compound	case	method	remark	result
CH₂CH(ads) → CH₂C(ads) + H(ads) on RuAl(110) with mixed Al/Ru termination	-	RPBE//rev-vdW-DF2	not checked against measurements	ΔE_r (each adsorbed species calculated separately) -0.34 eV
the reaction Si3H8* → SiH3SiH2* + SiH3* on Si-terminated tetragonal MoSi2(112) precovered with 6.5 Br per nm²	1.24 nm² cell	optB88-vdW//rev-vdW-DF2	not checked against measurements; the surface itself rearranges; the layer rearranges into a higher form than its reference, and a lower one may exist; the layer has a lower arrangement that the search missed	ΔE_r (each adsorbed species calculated separately) 0.14 eV
amorphous SrTiO3	reaction Sr-O + H2 → Sr-H + H-O of one molecule with one Sr-O bond, at one 2.59 Å bond picked as typical, with the attacked Sr bonded to 7 O, and the leaving O to 1 Ti and 3 Sr at angles of 89°, 97° and 110° to the bond	PBE0-D3(BJ) on r2SCAN+rVV10 geometries	the same calculation in r2SCAN+rVV10 missed its lab check on reaction energies; a learned potential made the glass; other bonds change too; the search is unsure in glasses with a metal; reducing the cations instead may be far more favourable; the attacked bond doesn't fully break	ΔE_r with respect to the isolated gas molecule and the empty glass host (exothermic if < 0) 1.06 eV
reaction Ni(iPr-dad)2* → Ni(iPr-dad)* + iPr-dad* on Al-terminated Ni2Al3(10-11)	iPr-dad: 1,4-diisopropyl-1,4-diazabutadiene	rev-vdW-DF2	this method puts whole depositions too far uphill; the surface itself rearranges	ΔE_r (each adsorbed species calculated separately) -4.15 eV
the reaction AlCpI* → Al(Cp)* + I* on Al/Cu-terminated θ-CuAl2(101)	-	rev-vdW-DF2	this method puts whole depositions too far uphill	ΔE_r (each adsorbed species calculated separately) -0.33 eV
fivefold-coordinated site on GaF₃(01-12)	ligand transfer F* + SiCl(CH3)3 → Cl* + SiF(CH3)3, which hands Cl to a top Ga atom (originally bonded to 5 F), surface area of 2.01 nm² per cell	HSE06-D3(BJ)//r2SCAN+rVV10	not checked against measurements; the ligand ends on another atom	overall reaction energy, separated reactants to separated products -0.61 eV; desorption energy (E_des) of the gas-phase product 0.77 eV
amorphous GeO2	reaction Ge-O + NH3 → Ge-NH2 + H-O of one molecule with one Ge-O bond, at one 1.77 Å bond picked for a low transition state, with the attacked Ge bonded to 4 O, and the leaving O to 2 Ge at an angle of 114° to the bond	r2SCAN+rVV10	this method missed its lab check on reaction energies; a learned potential made the glass	ΔE_r with respect to the isolated gas molecule and the empty glass host (exothermic if < 0) -0.75 eV
the reaction Rh(EtCp)(cod)* → Rh(cyclo[C(CHCH3)CHCHCHCH])(cod)* + H* on Rh(211)	cod: 1,5-cyclooctadiene	r2SCAN+rVV10//rev-vdW-DF2	this method puts whole depositions too far uphill; an adsorbate's ring lies on the surface, and has nearly left its metal; a bond is so stretched that an adsorbate may be little more than its pieces; the slab's lower magnetic state isn't used	ΔE_r (each adsorbed species calculated separately) -1.32 eV